Calculated properties

Crystal & Symmetry & System & Functional & Remark & Result \\
\hline
parallel bilayer of Sb2Te3 with its upper layer shifted 7/12 of the cell's long diagonal from AbCaB BcAbC stacking & - & sites lettered from the bottom, anions in capitals, AbCaB CaBcA is at 1/3 & r2SCAN+rVV10 & not checked against measurements & energy relative to AbCaB CaBcA stacking 34.68 meV per unit cell; interlayer distance between facing atomic planes 3.266 Å \\
perovskite-phase CaTiO$_{3}$ with 1 gallium and 1 tantalum co-substituted for titanium in every 8 formula units & - & minimum-energy configuration among those sampled, fully optimized, P1 symmetry, a ≤ b ≤ c in pseudocubic notation & PBEsol on r2SCAN+rVV10 geometries & not checked against measurements & mean O Born charge Z* parallel to a -2.95 e; mean O BEC along b -2.97 e; avg. O Born effective charge (BEC, cc component) -2.94 e \\
α-quartz SiO2 & P3221 & vacancy of O next to interstitial H, net spin 0 μB at charge +3 and 1 μB at charge +2 & HISS & one charge is never the lowest (negative U); the pair isn't bound at some charges; an unsure charge correction; the carrier changes its orbital on the way; such barriers missed their lab check, and real ones can be far lower & Marcus activation energy for electron capture by the defect in charge state +3 0.70 eV; ΔE$_{b}$ for hole capture, q = +2 (classical, from potential energy curves along the configuration coordinate) 0.61 eV; nonradiative hole capture barrier in the Marcus approximation, charge state +2 before capture 0.24 eV \\
amorphous In-Ga oxide (In:Ga = 1:1) & - & O atom (bonded to 1 In and 2 Ga; 2.73 Å from the defect) at interstitial H (charge -1; as a hydroxyl; nearest metals In at 2.4 Å, Ga at 2.4 Å, Ga at 2.5 Å, Ga at 2.8 Å and Ga at 3.1 Å) & r²SCAN & not checked against measurements; a learned potential made the glass; it may ionize in a larger cell; metals trap two of the electrons, and in HSE06 such forms are almost never as stable as charge +1; without the cell's charged background, about 0.2 eV higher per unit of positive charge; with the core hole its sign may differ & O 1s binding energy shift without final-state effects, relative to the O average in the defect-free film 0.74 eV; defect-induced initial-state shift in the O 1s binding energy of the same atom 0.30 eV \\
Ti$_{5}$Si$_{3}$ & P6$_{3}$/mcm & Os hopping between interstitial positions & r²SCAN & - & μ(Os) at the transition state 0 μ_B; transition-state relaxation volume 16.9 Å^3; shortest Os-Ti interatomic distance at the saddle point 2.38 Å; shortest Os-Si interatomic distance at the saddle point 2.97 Å \\
amorphous InGaZnO_x (In/Ga/Zn molar ratio 1/3/2) & - & O atom (bonded to 1 In, 1 Ga and 1 Zn; 3.61 Å from the defect) at an O vacancy (charge +2; the missing O was bonded to 3 Ga and 1 Zn; nearest metals Ga at 2.1 Å, Ga at 2.3 Å, Ga at 2.3 Å, Zn at 2.4 Å and Ga at 3.0 Å) & HSE06 on r2SCAN geometries & such values missed their lab check; a learned potential made the glass & ¹⁷O C_Q 2.78 MHz \\
Al & Fm$\bar{3}$m & Ga randomly substituted for Al, 25.0 defects per 100 lattice sites, static lattice, directionally averaged & LDA + Kubo-Greenwood on PBEsol geometries & a cell changed shape, which a film might not allow & residual electrical resistivity 2.9 μΩ cm; concentration-normalised residual resistivity of the defects 0.12 μΩ cm per % of sites \\
rock-salt MgO & - & Ga$_{\mathrm{Mg}}$–Ti$_{\mathrm{Mg}}$ complex, lowest-energy structure taken separately for each charge & HSE & not checked against measurements & relaxation volume ΔV$_{rel}$ of the +1 charge state, Fermi energy at the valence band edge 3.2 Å^3; relaxation volume at charge +1, Fermi level at the bottom of the conduction band 13.6 Å^3 \\
interstitial H in amorphous In-Ti oxide (In:Ti = 5:1) & - & 155-atom sample no. 4 & HSE06 (relaxed in HSE06) & a learned potential made the glass; not checked against measurements; the RPA puts such levels lower in energy & (+1/-1) transition level below the conduction band minimum (most stable site for each charge state, hydride only for charge -1) -0.62 eV; (+1/-1) charge transition level below the conduction band minimum, between the most stable site of each charge state -0.46 eV \\
NbAs & I41md & free-standing 2.95 nm thick (001) film, 20 atomic layers, unlike faces with the top one Nb-terminated, 300 K, current along the more conductive in-plane <100> axis & RPBE on rescaled r2SCAN geometries & not checked against measurements & width-normalized ballistic conductance at ΔE$_{F}$ = -0.2 eV 11.9 G₀/nm; width-normalized ballistic conductance at ΔE$_{F}$ = -0.1 eV 9.48 G₀/nm; width-normalized ballistic conductance at ΔE$_{F}$ = +0.1 eV 6.13 G₀/nm; width-normalized ballistic conductance at ΔE$_{F}$ = +0.2 eV 6.30 G₀/nm \\
gaseous Ti(OMe)4(OMe2)⁺ & - & doublet, cation of: (dimethyl ether)tetramethoxotitanium & ωB97X-D3(BJ) & - & zero point energy (ZPE) 6.771 eV \\
amorphous InGaZnO_x (In/Ga/Zn molar ratio 1/1/4) & - & Zn atom (bonded to 3 O and 1 H; to 4 O without the defect; 1.81 Å from the defect) (the higher in coupling of 2 such) at an O vacancy holding one H (charge +1; as H on metal; the missing O was bonded to 1 In and 3 Zn; nearest metals Zn at 1.8 Å, Zn at 1.8 Å, Zn at 2.0 Å, In at 2.4 Å and Ga at 3.6 Å) & r²SCAN & such values missed their lab check; a learned potential made the glass & ⁶⁷Zn quadrupole coupling constant (C_Q) -31.4 MHz; electric-field-gradient (EFG) asymmetry η 0.60 \\